With r2SCAN, we obtain for the crystalline NbC/ZrO2 interface, interfacial oxygen 7 nm⁻² (remark: a learned potential made the glass; this method failed its lab check) an effective workfunction Φ_eff of 4.048 eV.